crystal & space group & system & method & r2SCAN rms vibrational amplitude of Nd per Cartesian direction at 298 K [Å] \\
\hline
Nd2Zr2O7 & Fd-3m & element: Nd & r2SCAN, harmonic & 0.088 \\